Computed values

Q: What does MS0 give for Cd₃SiS₂F₆ (#164) (remark: doubtful: it includes the strain energy of another functional's geometry)?
A: The enthalpy of formation is -1.9 eV per atom.

Q: What does MACE-MPA-0 (machine-learned potential) give for Mg₂GeO₄ (#139)?
A: The softest optical mode frequency at q = 0 (negative if unstable) is -217.2 cm^-1.

Q: What does PBEsol+DMFT give for the palladium bromide PdBr₂ (#205)?
A: The largest screened d-shell local moment in the paramagnetic phase is 0.153 μ_B, the maximum equal-time d-shell moment is 0.962 μ_B and the quasiparticle mass renormalization is 1.217.

Q: What does SevenNet-0 (machine-learned potential) give for Fe7Pt2Co5 (P4/mmm) (at 6 GPa)?
A: The atomic volume is 11 Å^3/atom.

Task: estimate the GGA-PBEsol result for Pb₅Si₈C (#160) (in the Sn₅Si₈C lattice).
Answer: average DOS within approximately ±0.4 eV of the Fermi level 0.356 states/eV per atom

Q: What does M08-SO give for the cesium potassium indium chloride Cs₂KInCl₄ (#8)?
A: The calculated energy gap is 5.7 eV.

Q: What does PET-OMat-S (machine-learned potential) give for the calcium nickel silicide CaNi₃Si₂ (#191) ((101̄0) biaxial strain, ε = +1%)?
A: The atomic volume is 14 Å^3/atom.

Task: estimate the HSE06+D3 result for the lithium yttrium oxide LiYO₂ (#129) (in the LiBiO₂ lattice).
Answer: calculated energy gap 3.3 eV